Simulation summary

## polar orthorhombic (Pca21) Hf0.5Zr0.5O2 with La on 6.25% of the cation sites, Ga on 6.25% of the cation sites and compensating vacancies on 3.12% of the O sites, stress-free, one quasi-random Hf14Zr14La2Ga2O62 cell
PBEsol results
remark: not checked against measurements
mean optical permittivity: 5.24

## (O2)_i in amorphous In–Ga–Zn–O (In:Ga:Zn = 2:3:1), q = 0, molecular O2 (S = 1), no metal–O bonds
r2SCAN results
remark: a learned potential made the glass
O-O bond length: 1.204 Å
highest harmonic wavenumber of the defect's atoms, with the host held: 1596 cm-1
mean Bader charge of that O: -0.05 e

## gas-phase reaction [AlCl2(SMe)]2 → 2 AlCl2(SMe)
a collision-limit estimate on ωB97M-V//PBE0-D3(BJ) results
remark: not checked against measurements
log10 of an upper bound on the high-pressure rate constant in s⁻¹ (200 °C): -2.4
log10 of an upper bound on the high-pressure rate constant in s⁻¹ (300 °C): 1.4
log10 of an upper bound on the high-pressure rate constant in s⁻¹ (400 °C): 4.1

## an isolated pair of neutral K and Pt atoms, lowest electronic state found, relative to the separate atoms
scalar-relativistic r²SCAN results
remark: not checked against measurements
interaction energy (0.3 Å apart): 8506.1 eV
interaction energy (0.35 Å apart): 5712.0 eV
interaction energy (0.4 Å apart): 3944.1 eV
interaction energy (0.45 Å apart): 2783.0 eV
interaction energy (0.5 Å apart): 2012.4 eV
interaction energy (0.6 Å apart): 1124.2 eV

## Ti-for-Al substitution at the (211) twin boundary in θ-CuAl2, solute coverage of one atom per 0.74 nm²
RPBE results
remark: not checked against measurements
Rice-Wang change in the work of separation per solute atom (negative if embrittling) (solute left where the cleavage finds it): 1.11 eV

## HfF4 (100) surface, reaction Hf* + 4 F* + Si(CH3)3(OCH3)(g) → Hf vacancy + HfF3(OCH3)(g) + SiF(CH3)3(g) at a top Hf atom (originally bonded to 6 F), lateral cell area of 1.52 nm²
ωB97M-V//r²SCAN+rVV10 results
remark: r2SCAN+rVV10 missed its lab check on which materials etch
overall reaction energy per atom removed: 3.50 eV

## CH on RhAl(110) with mixed Al/Rh termination, simulation cell of 1.01 nm² in the surface plane
rev-vdW-DF2 results
work function (1.0 per nm²): 4.95 eV
mean Bader charge per adsorbate (1.0 per nm²): -1.43 e
work function (4.0 per nm²): 4.77 eV
mean Bader charge per adsorbate (4.0 per nm²): -1.44 e
work function (5.9 per nm²): 4.62 eV
mean Bader charge per adsorbate (5.9 per nm²): -1.20 e

## bare Cu(111) slab, reaction MoCl5 → MoCl4* + Cl* at a full inhibitor layer of acetylacetone (enol) (bound by Hacac → C5H7O2* + ½ H2; 2.7 per nm²), less one molecule per cell,, cell footprint 1.48 nm², gas pressure set to 10 Pa
transition-state theory on r²SCAN+rVV10 results
remark: not checked against measurements; an unconfirmed saddle; the product can fall back, so it assumes a further step that takes 1 s; with estimated vibrations
log10 of the net rate per site in s⁻¹, ignoring competing reactions (250 °C): -0.6
log10 of the net rate per site in s⁻¹, ignoring competing reactions (400 °C): -0.4
log10 of the net rate per site in s⁻¹, ignoring competing reactions (550 °C): -0.2

## rearranged form of amorphous SiO2 with F, one impact of a neutral 15 eV Ar atom, incident along the normal, on a line that passes 0.56 Å from F 1.4 Å below the top and 0.92 Å from Si 2.3 Å below the top, slab at 0 K, at the moment of the greatest force on the projectile
PBEsol on r²SCAN geometries results
remark: not checked against measurements; one trajectory, not a mean; a learned potential made the glass
potential energy (relative to the slab at rest and the projectile far away): 5.09 eV

## reaction Al(acac)(CH3)* → Al(acac)* + CH3* on Ru(0001), acac: acetylacetonate
r²SCAN+rVV10//rev-vdW-DF2 results
remark: the same calculation in rev-vdW-DF2 missed its lab check
activation barrier from the adsorbed reactant: 0.90 eV

## Ir (Fm-3m), interstitial He at the intrinsic stacking fault on (111)
PBEsol on r²SCAN geometries results
remark: not checked against measurements
segregation energy (on the lowest site in the fault, negative if bound): -0.239 eV

## bare TiN(100), MoO2Cl2 adsorbed on a full inhibitor layer of 3-hexyne (bound by hexyne → C6H9* + ½ H2; 2.8 per nm²), 1.78 nm² cell
transition-state theory on r²SCAN+rVV10 results
remark: not checked against measurements; its electronic state is in doubt; with estimated vibrations
Arrhenius activation energy of molecular desorption (400 °C): 3.49 eV
log10 of the prefactor of molecular desorption in s⁻¹ (400 °C): 19.1
log10 of the rate constant of molecular desorption in s⁻¹ (250 °C): -14.6
log10 of the rate constant of molecular desorption in s⁻¹ (400 °C): -7.0
log10 of the rate constant of molecular desorption in s⁻¹ (550 °C): -2.3

## a-HfO2 (6.7 OH/nm²), reaction O-H* + HfCp2Cl2 → O-Hf(C5H5)2Cl* + HCl (HfCp2Cl2 = dichlorobis(cyclopentadienyl)hafnium) at a full inhibitor layer of (dimethylamino)trimethylsilane (bound by SiMe3(NMe2) + H* → SiC3H9* + C2H7N; 2.5 per nm²), cell footprint 1.19 nm², gas pressure set to 10 Pa
transition-state theory on HSE06-D3(BJ)//r²SCAN+rVV10 results
remark: not checked against measurements; one patch of a glass that a learned potential made; with estimated vibrations
log10 of the net rate per site in s⁻¹, ignoring competing reactions (150 °C): -18.3
log10 of the net rate per site in s⁻¹, ignoring competing reactions (250 °C): -14.5
log10 of the net rate per site in s⁻¹, ignoring competing reactions (350 °C): -12.0

## cubic diamond (C), Rh_{C} center, q = +1, no scattering by free electrons or holes
r²SCAN + T-matrix and Boltzmann transport results
remark: this method missed its lab check on dopants that give free carriers
lattice thermal conductivity at 300 K (1e17 defects/cm³): 2310 W/(m K)
lattice thermal conductivity at 300 K (1e18 defects/cm³): 2170 W/(m K)
lattice thermal conductivity at 300 K (1e19 defects/cm³): 1560 W/(m K)
lattice thermal conductivity at 300 K (1e20 defects/cm³): 549 W/(m K)

## bare α-Al2O3(0001), surface Al atom (bonded to 3 O, and to N of the adsorbate; 0.1 Å above the adsorbate-free surface's top heavy atom) beside intact adsorbed NF3, coverage 0.73 per nm²
PBEsol ΔSCF on r²SCAN+rVV10 geometries results
remark: its lab check passed, but had no case like this; its calibration, in a metal, may not carry over; at best metastable, as a reacted form is lower
core-level Al 2p3/2 binding energy (from the vacuum level of the adsorbate-free surface, calibrated to one measured line): 78.71 eV

## Zr (P63/mmc), Co impurity
r2SCAN results
remark: this method missed its lab check on differences between solutes; this route is in doubt
equilibrium activation energy of diffusion by vacancies, from its most stable site: 2.97 eV

## SiHOCH3 adsorbed on Si-terminated TaSi2(10-12)
r²SCAN+rVV10//rev-vdW-DF2 results
remark: the same calculation in rev-vdW-DF2 missed its lab check; the surface itself rearranges
formation energy (against CH4(g), H2O(g), SiH4(g) and H2(g)): -0.54 eV

## inward diffusion of N at the W(110) surface, 1.8 N atoms/nm², from its most stable site up to 2.15 Å deep to that 2.15 to 4.3 Å deep
r²SCAN+rVV10 on rescaled rev-vdW-DF2 geometries results
overall barrier (without zero-point energy): 1.91 eV

## β-Si3N4(0001) with 6.0 NH2 and 6.0 NH per nm², reaction N-SiH2(NEt2)* + NH2 → N-SiH(NEt2)* + NH3 (hydrogen abstraction by a radical; following N-H* + SiH2(NEt2)2 → N-SiH2(NEt2)* + HNEt2; the grafted Si is bonded to one NH of the surface), 1.50 nm² cell
transition-state theory on HSE06-D3(BJ)//r²SCAN+rVV10 results
remark: not checked against measurements
log10 of the rate constant of crossing the barrier in s⁻¹ (from the adsorbed state, 400 °C): 11.3

## reaction Ti(CH3)* + H* → Ti* + CH4* on Al-terminated γ-TiAl(110)
harmonic transition-state theory on RPBE//rev-vdW-DF2 results
remark: the saddle is only one stage's, and another may be higher; DFT didn't follow the whole path
log10 of the backward rate constant in s⁻¹ (300 °C, per site at unit coverages): 7.1

## gaseous P(NMe2)2⁻, singlet, anion of: bis(dimethylamido)phosphorus
ωB97X-D3(BJ) results
P-N distance (center to ligand): 1.769 Å
N-P-N angle: 105 degrees

## amorphous In-Ga-Zn oxide (In:Ga:Zn = 1:3:6), Zn atom (bonded to 4 O; 3.62 Å from the defect) at interstitial H (charge -1; as H on metal; nearest metals Zn at 1.7 Å, In at 1.9 Å, Zn at 2.8 Å, Zn at 2.9 Å and Zn at 3.2 Å)
LAK on r²SCAN geometries results
remark: such values missed their lab check; a learned potential made the glass; usually not the lowest form at this charge
quadrupole coupling C_Q of ⁶⁷Zn: -25.5 MHz

## the gas-phase reaction Sn(tBu)(NMe2)3 + NH3 → Sn(NH2)(NMe2)3 + isobutane
r²SCAN-D4//PBE0-D3(BJ) results
remark: not checked against measurements; the barrier from the reactants' complex may be much higher
activation enthalpy at 298 K (one step, from separated reactants): 165.2 kJ/mol

## F-Si(100) surface (2×1, 1 F on each dimer atom), etch step (*Si)SiF3 + HCl(g) → *SiH + SiClF3(g) (HCl breaking the last Si-Si back bond; once the site has reacted with 2 F2), periodic slab with a lateral area of 1.18 nm²
r²SCAN+rVV10 results
remark: may include the relief of strain in an etched pit
length of the new Si-H bond in the product: 1.48 Å

## glassy Ga2O3, Ga atom (neighbours O at 1.82, 1.84, 1.86 and 1.91 Å; nearest metal Ga at 2.97 Å; 2.85 Å from the defect) at an O vacancy (charge +2; the missing O was bonded to 3 Ga; nearest metals Ga at 2.6 Å, Ga at 2.8 Å, Ga at 2.8 Å, Ga at 3.0 Å and Ga at 3.2 Å)
HSE06 on r²SCAN geometries results
remark: such values missed their lab check; a learned potential made the glass; the sign means little, as η is near 1
quadrupole coupling C_Q of ⁷¹Ga: -20.1 MHz
field-gradient asymmetry η: 0.94

## gas-phase dissociative electron attachment e⁻ + BH2Et → BH2⁻ + C2H5
ωB97M-V//ωB97X-D3(BJ) results
remark: not checked against measurements; a ground state's spin is unsure
thermochemical threshold energy at 0 K: 4.14 eV

## 2H-MoS2 (P63/mmc) with P on 1% of the S sites (3.7×10²⁰ cm⁻³), bulk layered crystal, periodic array of neutral dopants, at the undoped r2SCAN+rVV10 lattice, no spin-orbit coupling
TASK on r²SCAN+rVV10 geometries results
remark: not checked against measurements
number of free holes per dopant: 1

## gas-phase dissociative ionization e⁻ + NHEt → NEt + H⁺ + 2 e⁻, parent molecule: ethylaminyl radical
r²SCAN-D4//ωB97X-D3(BJ) results
remark: not checked against measurements
thermochemical threshold energy at 0 K: 17.17 eV

## gas-phase reaction WF5(OH) → WF4(OH) + F
CCSD(T)//PBE0-D3(BJ) results
bond dissociation enthalpy at 298 K: 463.0 kJ/mol

## RuCl3* → RuCl2* + Cl* step on ruthenium/silicon-terminated CsCl-type RuSi(110)
RPBE//rev-vdW-DF2 results
remark: this method puts whole depositions too far uphill
reaction energy (each species adsorbed separately): -0.06 eV

## clean Si-Co-Si trilayer-terminated CoSi2(111), Zr atom (bonded to 3 N and 5 C) of intact adsorbed ZrCp(NMe2)3, coverage 0.91 × 10¹⁴ cm⁻²
r²SCAN on r²SCAN+rVV10 geometries results
Bader charge of Zr (ground state): 2.06 e
Bader charge of Zr (with the core hole, counting its charge): 1.65 e
adsorbate's gain of Bader electrons with the core hole (which overstates the charge transfer): 1.16

## PH3 adsorbed on Si0.5Ge0.5(100)-(2×1), with one Cl on each dimer atom, coverage 0.82 per nm², intact
RPBE-D3//r²SCAN+rVV10 results
remark: not checked against measurements; one random arrangement of the alloy
adsorption energy (negative if bound): -0.15 eV